Task: estimate the PET-MAD-S 1.6 (machine-learned potential) result for Cd2SnTe3 (I4/mmm).
Answer: elastic stiffness constant C44 19.58 GPa